{"compound": "substitutional Mg on an In site with added H near the amorphous HfO₂/amorphous In₂O₃ interface", "system": "3.0 Å into the amorphous In2O3 from interface 1", "method": "HISS", "remark": "one site in one model; a metastable level in HSE06; the glass itself may hold the carrier; its depth differs with its charge; the same calculation in HSE06 missed its lab check", "+2/+1 CTL referenced to the VBM of amorphous In₂O₃ [eV]": 2.38}